Computed values

formula, symmetry, method, remark, result, experimental value
Zn3S2Te, "P3m1, no. 156", PET-OMat-S+D3(BJ) (machine-learned potential), -, elastic constant C44 21.80 GPa; Poisson's ratio (Hill average) 0.309; longitudinal speed of sound in a polycrystal 4.516 km/s; transverse speed of sound in a polycrystal 2.374 km/s; elastic Debye temperature 281.2 K, -
ZrSn2S2Se4, P3m1, MACE-MPA-0+D3(BJ) (machine-learned potential), -, elastic constant C44 8.00 GPa; Poisson's ratio (Hill average) 0.238, -
Sc3NiGa3Si2 (scandium nickel gallium silicide), "P-62m, no. 189", PET-OMat-S (machine-learned potential), -, elastic constant C44 76.13 GPa; Poisson's ratio (Hill average) 0.257; longitudinal speed of sound in a polycrystal 5.767 km/s; transverse speed of sound in a polycrystal 3.297 km/s; elastic Debye temperature 427.7 K, -
ordered HgS0.25Te0.75, "P3m1, no. 156", DFT-PBEsol, -, elastic constant C44 11.24 GPa; Poisson's ratio (Hill average) 0.366; longitudinal speed of sound in a polycrystal 2.794 km/s; transverse speed of sound in a polycrystal 1.286 km/s; elastic Debye temperature 135.6 K, -
BePbN2 (beryllium lead nitride), "I-42d, no. 122", MACE-MPA-0 (machine-learned potential), -, elastic constant C44 95.09 GPa; Poisson's ratio (Hill average) 0.304; longitudinal speed of sound in a polycrystal 5.440 km/s; transverse speed of sound in a polycrystal 2.888 km/s; elastic Debye temperature 419.6 K, -
Ta3WN4 (tantalum tungsten nitride), "P-6m2, no. 187", PET-OMat-S (machine-learned potential), -, elastic constant C44 171.4 GPa; highest zone-centre vibration of the computed cell 581.6 cm⁻¹; Poisson's ratio (Hill average) 0.252; longitudinal speed of sound in a polycrystal 6.395 km/s; transverse speed of sound in a polycrystal 3.680 km/s; elastic Debye temperature 550.1 K, -
MgGeO3, R32, rigid-ion Morse (force field), -, elastic constant C44 87.83 GPa; Poisson's ratio (Hill average) 0.289; longitudinal speed of sound in a polycrystal 8.143 km/s; transverse speed of sound in a polycrystal 4.434 km/s; elastic Debye temperature 688.2 K, "MgGeO3 (ilmenite structure, R-3): longitudinal speed of sound = 7.97 km/s (polycrystal), transverse speed of sound = 4.21 km/s (polycrystal)"
Ga3Al2N2P3, I-4m2, PET-MAD-S 1.6 (machine-learned potential), -, elastic constant C44 87.83 GPa; Poisson's ratio (Hill average) 0.244; Vickers hardness (empirical estimate) 10.37 GPa; longitudinal speed of sound in a polycrystal 7.138 km/s; transverse speed of sound in a polycrystal 4.154 km/s; elastic Debye temperature 544.2 K, -
Zr-Au-Cu compound ZrAuCu4, "P6/mmm, no. 191", SevenNet-l3i5 (machine-learned potential), -, elastic constant C44 22.67 GPa; Poisson's ratio (Hill average) 0.375; longitudinal speed of sound in a polycrystal 4.037 km/s; transverse speed of sound in a polycrystal 1.807 km/s; elastic Debye temperature 246.2 K, -
ordered In0.25Al0.75P0.75Sb0.25, "P3m1, no. 156", MACE-MPA-0 (machine-learned potential), -, elastic constant C44 30.24 GPa; Poisson's ratio (Hill average) 0.307; Vickers hardness (empirical estimate) 4.893 GPa; longitudinal speed of sound in a polycrystal 5.758 km/s; transverse speed of sound in a polycrystal 3.038 km/s; elastic Debye temperature 349.3 K, -
Cs3HF2, "P-3m1, no. 164", PET-MAD-S 1.6 (machine-learned potential), -, elastic constant C44 14.22 GPa; Poisson's ratio (Hill average) 0.263; longitudinal speed of sound in a polycrystal 2.713 km/s; transverse speed of sound in a polycrystal 1.539 km/s; elastic Debye temperature 166.7 K, -
ordered Na0.8K0.2H, "R-3m, no. 166", PET-OMAD-S (machine-learned potential), -, elastic constant C44 17.80 GPa; Poisson's ratio (Hill average) 0.168; longitudinal speed of sound in a polycrystal 5.169 km/s; transverse speed of sound in a polycrystal 3.267 km/s; elastic Debye temperature 431.8 K, -
ScIn3GaN5, R3m, PET-MAD-S 1.6 (machine-learned potential), -, elastic constant C44 45.70 GPa; Poisson's ratio (Hill average) 0.331; longitudinal speed of sound in a polycrystal 6.004 km/s; transverse speed of sound in a polycrystal 3.020 km/s; elastic Debye temperature 413.0 K, -
Mn-Ni compound Mn3Ni, "Pm-3m, no. 221", DFT-PBEsol, doubtful, elastic constant C44 221.2 GPa; Poisson's ratio (Hill average) 0.271; longitudinal speed of sound in a polycrystal 7.536 km/s; transverse speed of sound in a polycrystal 4.227 km/s; elastic Debye temperature 644.4 K, -
Cu2GaBSe4, "I-4, no. 82", PET-MAD-S 1.6 (machine-learned potential), -, elastic constant C44 48.68 GPa; Poisson's ratio (Hill average) 0.286; longitudinal speed of sound in a polycrystal 4.662 km/s; transverse speed of sound in a polycrystal 2.553 km/s; elastic Debye temperature 315.7 K, -
Ta2Zr2MoP5, P-6m2, PET-OMat-S (machine-learned potential), -, elastic constant C44 141.2 GPa; Poisson's ratio (Hill average) 0.246; longitudinal speed of sound in a polycrystal 6.021 km/s; transverse speed of sound in a polycrystal 3.496 km/s; elastic Debye temperature 452.7 K, -
Mn3Fe2, P4/mmm, DFT (r2SCAN), doubtful: it relaxed to a cell whose proportions differ from the given one's by over 8%, elastic constant C44 80.64 GPa; largest spin moment on one atom 3.815 μB, -
ordered LiMg0.5Hg0.5As, "P-4m2, no. 115", SOGGA, -, elastic constant C44 33.47 GPa; Poisson's ratio (Hill average) 0.245; longitudinal speed of sound in a polycrystal 4.177 km/s; transverse speed of sound in a polycrystal 2.426 km/s; elastic Debye temperature 296.7 K, -
Ta5Mo, P4/mmm, MACE-MPA-0 (machine-learned potential), -, elastic constant C44 37.63 GPa; Poisson's ratio (Hill average) 0.400; longitudinal speed of sound in a polycrystal 4.259 km/s; transverse speed of sound in a polycrystal 1.737 km/s; elastic Debye temperature 224.1 K, -
CaNiZnSi2 (calcium nickel zinc silicide), "I-4m2, no. 119", PET-OMat-S (machine-learned potential), -, elastic constant C44 67.35 GPa; Poisson's ratio (Hill average) 0.247; longitudinal speed of sound in a polycrystal 6.071 km/s; transverse speed of sound in a polycrystal 3.520 km/s; elastic Debye temperature 457.6 K, -
NaBaCaAgBr6, R3, PET-OMat-S (machine-learned potential), -, elastic constant C44 6.05 GPa; highest zone-centre vibration of the computed cell 174.9 cm⁻¹; Poisson's ratio (Hill average) 0.368; longitudinal speed of sound in a polycrystal 2.686 km/s; transverse speed of sound in a polycrystal 1.227 km/s; elastic Debye temperature 127.0 K, -
Ba2FeO2F2, I4/mmm, hybrid DFT (HSE06), -, elastic constant C44 35.71 GPa; largest spin moment on one atom 3.605 μB; Poisson's ratio (Hill average) 0.307; longitudinal speed of sound in a polycrystal 4.968 km/s; transverse speed of sound in a polycrystal 2.624 km/s; elastic Debye temperature 337.7 K, -
CmCo2, "Fd-3m, no. 227", DFT-PBEsol, not the ground state, elastic constant C44 32.82 GPa; largest spin moment on one atom 6.359 μB; Poisson's ratio (Hill average) 0.362; longitudinal speed of sound in a polycrystal 3.303 km/s; transverse speed of sound in a polycrystal 1.535 km/s; elastic Debye temperature 211.8 K, -
ordered Cd0.2Zn0.8S0.4Se0.6, "R3m, no. 160", MACE-MPA-0+D3(BJ) (machine-learned potential), -, elastic constant C44 18.50 GPa; Poisson's ratio (Hill average) 0.338; longitudinal speed of sound in a polycrystal 4.377 km/s; transverse speed of sound in a polycrystal 2.166 km/s; elastic Debye temperature 256.1 K, -
La-Ca-Al compound La2CaAl, "P4/mmm, no. 123", MACE-MPA-0 (machine-learned potential), -, elastic constant C44 16.47 GPa; Poisson's ratio (Hill average) 0.306; longitudinal speed of sound in a polycrystal 3.326 km/s; transverse speed of sound in a polycrystal 1.758 km/s; elastic Debye temperature 180.1 K, -
Mn-Fe compound Mn3Fe, "Pm-3m, no. 221", DFT-PBEsol, -, elastic constant C44 209.9 GPa; Poisson's ratio (Hill average) 0.290; longitudinal speed of sound in a polycrystal 7.610 km/s; transverse speed of sound in a polycrystal 4.141 km/s; elastic Debye temperature 634.0 K, -
ordered Zr0.5Ti0.5GeTe, "P4mm, no. 99", DFT-PBEsol, -, elastic constant C44 79.55 GPa; Poisson's ratio (Hill average) 0.226; longitudinal speed of sound in a polycrystal 5.033 km/s; transverse speed of sound in a polycrystal 2.995 km/s; elastic Debye temperature 364.1 K, -
ordered In0.6Al0.4P, "R3m, no. 160", PET-OMat-S (machine-learned potential), -, elastic constant C44 32.28 GPa; Poisson's ratio (Hill average) 0.270; Vickers hardness (empirical estimate) 5.486 GPa; longitudinal speed of sound in a polycrystal 5.497 km/s; transverse speed of sound in a polycrystal 3.086 km/s; elastic Debye temperature 354.1 K, -
Rh2NiGe (rhodium nickel germanide), "P4/mmm, no. 123", PET-OMat-S (machine-learned potential), -, elastic constant C44 102.4 GPa; Poisson's ratio (Hill average) 0.339; longitudinal speed of sound in a polycrystal 5.398 km/s; transverse speed of sound in a polycrystal 2.664 km/s; elastic Debye temperature 375.7 K, -
NiGeO3, R3c, rigid-ion Morse (force field), not the ground state, elastic constant C44 115.8 GPa; Poisson's ratio (Hill average) 0.276; longitudinal speed of sound in a polycrystal 8.013 km/s; transverse speed of sound in a polycrystal 4.457 km/s; elastic Debye temperature 698.1 K, -
ordered WGe0.5Si1.5, "P4/mmm, no. 123", PET-OMAD-S (machine-learned potential), -, elastic constant C44 160.5 GPa; Poisson's ratio (Hill average) 0.192; longitudinal speed of sound in a polycrystal 6.337 km/s; transverse speed of sound in a polycrystal 3.912 km/s; elastic Debye temperature 536.1 K, -
CuHfP2, P4/nmm, MACE-MPA-0 (machine-learned potential), -, elastic constant C44 61.58 GPa; Poisson's ratio (Hill average) 0.283; longitudinal speed of sound in a polycrystal 4.994 km/s; transverse speed of sound in a polycrystal 2.746 km/s; elastic Debye temperature 368.7 K, -